With DFT-r2SCAN, we obtain for glassy La$_{0.27}$Te$_{0.73}$O$_{1.87}$ (remark: a learned potential made the glass) a static dielectric constant of 17.5. With DFT-r2SCAN, we obtain for glassy Ta$_{0.47}$Hf$_{0.37}$Nb$_{0.16}$O$_{2.31}$ (remark: a learned potential made the glass) a static dielectric constant of 20.0. Calculations on glassy Zr$_{0.58}$Ta$_{0.3}$Nb$_{0.12}$O$_{2.21}$ with r2SCAN+rVV10 (remark: a learned potential made the glass) yield a density of 6.207 g/cm³, a Young's modulus of 116 GPa, a mean coordination of the cations of 6.23, a mean bond length of 2.072 Å and a formation energy of -3.35 eV/atom. With r2SCAN+rVV10, we obtain for glassy silicon strontium oxynitride (Sr/(Si+Sr) = 0.38, N/(N+O) = 0.06) (remark: a learned potential made the glass) a density of 3.350 g/cm³, a Young's modulus of 68.0 GPa, a mean coordination of the cations of 5.08, a mean bond length of 2.133 Å and a formation energy of -3.03 eV/atom.